Calculated properties

RPBE//rev-vdW-DF2 run on SiH₃N(CH₃)₂ on Br-covered, Si-terminated TiSi₂(111) (C54 phase, Br coverage 8.8 nm⁻²), A = 1.36 nm² (remark: the same calculation in rev-vdW-DF2 missed its lab check on clean surfaces; the surface itself rearranges; an adsorbed state may be short-lived; it may split as it lands; the layer has a lower arrangement that the search missed; may include a further rebuilding of the surface; the layer is metastable) finished: adsorption energy (negative if bound) = 0.21 eV
r2SCAN+rVV10 run on adsorbate-free W (110) facet, surface W atom (bonded to 10 W, and to Al of the adsorbate; level with the adsorbate-free surface's top heavy atom; one of 3 alike) beside the adsorbed product of the step AlMe* → Al* + Me* (earlier: AlMe3 monomer dissociates at its bond to Me, then the fragment gives Me to the face), surface coverage 0.88 nm⁻² (remark: the product may have lower forms) finished: shortest bond length W-W = 2.66 Å, longest bond length W-W = 3.27 Å, bond length W-Al (to the adsorbate) = 2.55 Å
optB88-vdW//rev-vdW-DF2 run on the reaction Si2H6* → 2 SiH3* on Ru(0001) precovered with 2.5 acac per nm², 1.59 nm² cell, acac: acetylacetonate (remark: the same calculation in rev-vdW-DF2 missed its lab check on clean surfaces' barriers) finished: reverse activation barrier from the separately adsorbed products = 0.77 eV
r2SCAN+rVV10 run on Si DB backed by three Si atoms near the Si(001)/HfSiO₄ interface, 0.5 Å into the Si from interface 2, the lower (001) face of Si against HfSiO4, total charge 0, reaction: Si• + HF → Si-F + H (remark: one path at one site in one model; the released atom ends up bonded, not free; not checked against measurements) finished: energy of the initial state relative to the neutral dangling bond alone and HF in the gas = -0.58 eV, energy of the transition state relative to the neutral dangling bond alone and HF in the gas = 0.86 eV, energy of the final state relative to the neutral dangling bond alone and HF in the gas = -0.83 eV
DD-PBE0 on HSE06 geometries run on β-gallium(III) oxide, Mg replacing Ga paired with Al replacing Ga (MgGa–AlGa), charge +1, spin 1, on the Ga site with 6 O at a mean 2.00 Å and the Ga site with 6 O at a mean 2.00 Å, about C1 symmetry, nucleus: Mg with 6 O at 1.96 to 2.16 Å, part of the defect, 2.14 Å from the atom with the most spin finished: quadrupole coupling eQVzz/h of ²⁵Mg = -10.4 MHz, net spin on the atom (in its Voronoi cell) = -0.007 electrons
hybrid DFT (HSE06) run on wurtzite aluminum nitride [P6₃mc], Sc replacing Al paired with B replacing Al (ScAl–BAl), charge -1, spin 1/2, about C1 symmetry, nucleus: Al with 4 N at 1.88 to 1.90 Å, 5.31 Å from the atom with the most spin (remark: the isotropic part lacks core polarization) finished: principal ²⁷Al hyperfine value (smallest in size) = 51.2 MHz, principal ²⁷Al hyperfine value (middle in size) = 51.3 MHz, principal ²⁷Al hyperfine value (largest in size) = 57.6 MHz
DFT (r2SCAN) run on Ag-doped polar orthorhombic Hf₀.₅Zr₀.₅O₂ (Pca2₁) with Ag on 6.25% of cation sites and charge-compensating vacancies on 4.69% of O sites, zero stress, single Hf₁₅Zr₁₅Ag₂O₆₁ SQS, single domain, axis 1 ∥ long axis, axis 3 ∥ P (fluorite reference) (remark: not checked against measurements; functionals disagree widely) finished: piezoelectric constant d33 = -0.3 pm/V, piezoelectric constant d33,f of a clamped film (along c) = -1.00 pm/V
HSE06 on r2SCAN geometries run on amorphous Ga-Zn oxide (Ga:Zn = 2:1), O atom (bonded to 2 Ga and 1 Zn; 3.19 Å from the defect) at interstitial H (charge -1; as H on metal; nearest metals Zn at 1.7 Å, Ga at 1.7 Å, Ga at 3.2 Å, Ga at 3.3 Å and Ga at 3.4 Å) (remark: such values missed their lab check; a learned potential made the glass; usually not the lowest form at this charge; includes a lasting rearrangement of the glass) finished: quadrupole coupling C_Q of ¹⁷O = -4.39 MHz
TASK run on Ga vacancy near the HfO₂/GaN(0001) interface, 4.2 Å deep in GaN from interface 2, the N-polar (0001̄) face of GaN in contact with HfO₂, 4-fold N coordinated (remark: one site in one model; a metastable level in HSE06; the defect moves or rebonds away from this site; the same calculation in HSE06 missed its lab check) finished: transition level above valence band of GaN (+2/+1) = 0.59 eV, transition level above valence band of GaN (+1/0) = 0.02 eV
PBEsol on HSE06 geometries run on GeO2 on Ge(001) (model 2), Ge dangling bond (backed by three Ge) (charge -1; 2.0 Å into the Ge from the interface; nearest its centre are Ge at 0.0 Å, Ge at 2.5 Å and Ge at 2.5 Å) in a stack (remark: atoms' shifts narrowly missed their lab check; one small model of the interface) finished: initial-state Ge 2p binding-energy shift caused by the defect (one atom 4.2 Å from the defect's centre) = -0.19 eV, initial-state Ge 2p binding-energy shift caused by the defect (mean over 2 atoms 4.3 Å from the defect's centre) = -0.19 eV
r2SCAN ΔSCF on r2SCAN+rVV10 geometries run on hydroxylated (0001) surface of α-Al₂O₃ with a bridging OH density of 15.3 nm⁻², C atom (in a molecule with no bond to the surface; bonded to 3 H and Si; one of 3 alike) of intact adsorbed SiMe3(NMe2), surface coverage 0.73 nm⁻² (remark: its lab check passed, but had no case like this) finished: core-level C 1s binding energy (from the vacuum level of the adsorbate-free surface, calibrated to one measured line) = 288.87 eV
HISS run on interstitial H near the interface of Al2O3 on Si(001), 0.8 Å into the amorphous Al2O3 from interface 2, the lower (001) face of Si against Al2O3, bonded to 1 O at charge +1, bonded to 1 Si at charge -1 (remark: one site in one model; shallow levels aren't counted; its depth differs with its charge) finished: stable charge with the Fermi level at the VBM of Si = 1 e, stable charge with the Fermi level at the CBM of Si = -1 e
DD-PBE0 on r2SCAN+rVV10 geometries run on perovskite CaTiO3 with 1 Mg for Ti and 2 Nb for Ti in 8 formula units, lowest arrangement found, stress-free, space group P1 (remark: not checked against measurements) finished: computed band gap = 3.95 eV
DFT (r2SCAN) run on initially clean amorphous HfO₂ in which O is replaced by 2 F, 0.8 per square nanometre, recoil ejection of HfF from the surface, outward-normal kick to the whole HfF group incl. shared ligands, 5 Hf-O and 1 F-Hf bonds to the surface, Hf 1.08 Å below the highest atom, 1.19 nm² cell, 0 K (remark: a learned potential made the glass) finished: mean length of its Hf-O bonds to the surface (before the kick) = 2.11 Å, length of its F-Hf bond to the surface (before the kick) = 2.18 Å, Hf-F bond length within the group (before the kick) = 2.14 Å, total Bader charge of the group (before the kick) = 1.84 e, Bader charge of the kicked Hf (before the kick) = 2.60 e, mean Bader charge of the Hf bonded to it (before the kick) = 2.68 e
binary-encounter-Bethe (BEB) theory on G0W0 levels//ωB97X-D3(BJ) run on gaseous WCl5, name: tungsten pentachloride (remark: not checked against measurements) finished: electron-impact ionization rate coefficient (Maxwellian electrons, kT = 2 eV) = 4.6e-16 m³/s, electron-impact ionization rate coefficient (Maxwellian electrons, kT = 3 eV) = 4.2e-15 m³/s, electron-impact ionization rate coefficient (Maxwellian electrons, kT = 5 eV) = 2.9e-14 m³/s, electron-impact ionization rate coefficient (Maxwellian electrons, kT = 10 eV) = 1.6e-13 m³/s
r2SCAN on r2SCAN+rVV10 geometries run on a-Si:H with 10 at.% H (H₁₂Si₁₀₈ model), reaction Si-H + CH3OH → Si-OCH3 + H2 of one molecule with one Si-H bond, d(Si–H) = 1.49 Å for a single typical bond, attacked Si: 1 H, 3 Si, leaving H: 1 Si (remark: barely checked against measurements; a learned potential made the glass; some cells of the glass have a lower form; probably about 0.2 eV too low, to judge by coupled cluster on molecules) finished: transition-state energy (relative to the free gas and the empty glass) = 2.09 eV